Calculated properties

ordered InP$_{0.25}$As$_{0.75}$ (space group C2/m, no. 12)
functional: BEEF-vdW
density of states within about 0.4 eV of the Fermi level: 0.537 states/eV per atom

Hf6CuAg5 (space group Cmm2)
functional: optB88-vdW
remark: doubtful: it includes the strain energy of another functional's geometry
energy of mixing from HfCu and HfAg in the P4/nmm structure: 11.46 meV/atom